DFT results

| crystal | symmetry | system | theory | remark | result |
|---|---|---|---|---|---|
| N2O/fluorinated w-ZnO(10-10) (11.9 F nm⁻²) | - | 0.75 intact molecules per nm² | HSE06-D3//r2SCAN+rVV10 | not checked against measurements; the surface is metastable, as it has a lower form | E_ads (negative for stable adsorption) -0.27 eV |
| interstitial H in amorphous In-Ga oxide (In:Ga = 1:5) | - | 180-atom sample no. 6 | HSE06 (relaxed in HSE06) | a learned potential made the glass; not checked against measurements; the RPA puts such levels lower in energy | energy below the CB edge at which the formation energies of the most stable +1 site and the most stable -1 site cross (hydride only for charge -1) -0.66 eV; E_CBM − ε(+1/-1), each charge state in its own ground-state site -0.38 eV |
| bare Ru(0001) | - | C atom (in C4H11OSi; bonded to 3 H and Si, and to Ru of the surface) of reacted SiMe3(OEt) (split into C4H11OSi (on Ru) and CH3 (on Ru)), coverage 0.99 per nm² | PBEsol ΔSCF on r2SCAN+rVV10 geometries | its lab check passed, but had no case like this; other products may be lower | E_B(C 1s) (E_F = 0, calibrated to one experimental line) 283.59 eV |
| α-quartz SiO2 | P3_221 | pair made of C on the Si site and a missing O atom, charge +1, spin 1/2, about C1 symmetry, nucleus: C with 3 O at 1.27 to 1.28 Å, part of the defect, 3.67 Å from the atom with the most spin | PBEsol on HSE06 geometries | this charge is never the stable one | ¹³C isotropic hyperfine parameter a_iso -0.63 MHz; ¹³C anisotropic hyperfine parameter b (A∥ = a + 2b) 0.67 MHz; Voronoi spin population of the atom 0.024 electrons |
| lanthanum-doped Hf0.5Zr0.5O2 in the polar Pca2_1 phase, La on 6.25% of cation sites with compensating V_O on 1.56% of O sites | - | coherent with the (111) plane of the polar phase at 0% biaxial strain, in its own most stable orientation, one SQS supercell (Hf15Zr15La2O63) | HSE06 on r2SCAN+rVV10 geometries | not checked against measurements | highest occupied energy level vs. that of the ferroelectric Pca2_1 film, aligned on the anions 0.00 eV; lowest unoccupied level relative to that of the polar Pca21 film, aligned at the anions 0.00 eV |
| amorphous InGaZnO4 generated with a cooling rate of 270 K/ps | - | O atom (bonded to 3 Ga; to 3 Ga and 1 Zn without the defect; 3.71 Å from the defect) at an O vacancy holding two H (charge +2; as one H on metal and a hydroxyl; the missing O was bonded to 2 Ga and 1 Zn; nearest metals Ga at 1.8 Å, Zn at 1.9 Å, Ga at 2.4 Å, In at 2.8 Å and Zn at 3.6 Å) | r2SCAN | not checked against measurements; a learned potential made the glass; includes a lasting rearrangement of the glass; without the cell's charged background, about 0.2 eV higher per unit of positive charge; with the core hole its sign may differ | initial-state O 1s core-level binding energy shift relative to the O average in the defect-free film 0.37 eV; initial-state contribution to the O 1s binding energy shift, referenced to the same atom with no defect present 0.17 eV |
| the aqueous oxidation of the Si-P bond of SiH2(OH)-PH2 (a cluster model of phosphorus-doped silicon) by HO2⁻ | - | 3 further explicit waters, etchant at 1 mol/L, multistep oxidation | DLPNO-CCSD(T)/CBS//B3LYP-D4 plus ωB97M-V/SMD solvation | this method missed its lab check; the change with temperature is unreliable | lg(k/s⁻¹) per bond from Eyring theory at 80 °C and c(etchant) = 1 mol/L 6.7 |
| gaseous In(hmds)3 | - | hmds: bis(trimethylsilyl)amido | PBE0-D3(BJ) | - | d(In-N), centre to ligand 2.057 Å; IAO net atomic charge on the central indium atom 1.10 e; q(In) of the central atom from Bader analysis 1.68 e |